First-principles data

crystal & case & functional & remark & result \\
\hline
tetragonal (P42/nmc) ZrO2 with La on 6.25% of the cation sites, Al on 6.25% of the cation sites and compensating vacancies on 3.12% of the O sites & stress-free, one quasi-random Zr28La2Al2O62 cell & r2SCAN+rVV10 & the tetragonal cell is distorted, and is tetragonal only on average & mean Born effective charge of La 4.27 e; mean Born effective charge of Zr 5.34 e; mean Born effective charge of Al 3.10 e; mean Born effective charge of O -2.65 e \\
Si substituting for Ru at the Σ5 (310)[001] symmetric tilt grain boundary in RuAl with the CsCl structure & replacing the most tightly squeezed ruthenium atom, one solute atom for every 0.84 nm² & DFT (r2SCAN) & not checked against measurements & segregation energy from a substitutional site in bulk RuAl (negative if bound) 0.75 eV \\
amorphous InGaZnO4 of low density (5.24 g/cm³) & Ga atom (neighbours O at 1.84, 1.89, 1.97 and 2.15 Å; H at 1.65 Å; nearest metal In at 3.03 Å; 1.65 Å from the defect) at an O vacancy holding one H (charge -1; as H on metal; the missing O was bonded to 1 In, 1 Ga and 1 Zn; nearest metals Ga at 1.7 Å, Zn at 1.9 Å, Zn at 2.9 Å, In at 3.2 Å and In at 3.6 Å) & HSE06 on r2SCAN geometries & such values missed their lab check; a learned potential made the glass; it may ionize in a larger cell; metals trap two of the electrons, and in HSE06 such forms are almost never as stable as charge +1; the sign means little, as η is near 1 & quadrupole coupling C_Q of ⁷¹Ga -12.3 MHz; field-gradient asymmetry η 0.81 \\
AlN with 25% cation-site Er doping in the layered-hexagonal (h-BN-type) phase, layers held planar & unstressed, disorder represented by a single Al$_{36}$Er$_{12}$N$_{48}$ quasirandom cell & DFT (r2SCAN) & not checked against measurements & lattice constant a 3.450 Å; lattice constant c 4.456 Å \\
gaseous MoCl5 & name: molybdenum pentachloride & CCSD(T)//ωB97X-D3(BJ) & not checked against measurements; a large triples correction & vertical ionization energy 9.17 eV \\
gaseous Si(OH)3(OMe) & name: trihydroxy(methoxy)silane & B2GP-PLYP-D3(BJ)//ωB97X-D3(BJ) & not checked against measurements & vertical ionization energy 11.06 eV; adiabatic ionization energy 10.02 eV \\
Ni-site Ru at the [1-10] symmetric tilt Σ3 (112) grain boundary in CsCl-type NiAl & A = 0.80 nm² per solute & DFT (r2SCAN) & not checked against measurements & Rice-Wang change in the work of separation per solute atom (negative if embrittling) (solute left where the cleavage finds it) 0.58 eV; change in the work of separation per area (solute left where the cleavage finds it) 0.12 J/m²; free-surface segregation energy from a substitutional site in bulk NiAl (negative if bound) (solute left where the cleavage finds it) 0.47 eV \\
hexagonal BN & O substituting for N (O$_{N}$), at the measured lattice, charge 0, spin 1/2, about Cs symmetry, nucleus: N with 3 B at 1.42 to 1.47 Å, 1.47 Å from the atom with the most spin, mean of 2 alike & r2SCAN on HSE06 geometries & in a test radical the isotropic part was over 25% off the all-electron value & isotropic ¹⁴N hyperfine coupling a 12.2 MHz; axial ¹⁴N hyperfine coupling b (A∥ = a + 2b) 1.10 MHz \\